tetragonal Mo1 Si1 Y1 (space group #129) | DFT (PBEsol) | mass per unit volume: 6.250 g/cm³ | average nearest-neighbor distance ⟨d_NN⟩: 2.705 angstrom | unit-cell parameter a: 3.858 angstrom | cell parameter along the c axis: 7.602 angstrom | mean bond length between the Mo site and its 4 nearest neighbours: 2.616 angstrom